Simulation summary

We ran DFT (r2SCAN) on NiIr (space group Pnma) and found that its mean Bader charge (Ni) is 0.25 e and its mean Bader charge (Ir) is -0.25 e.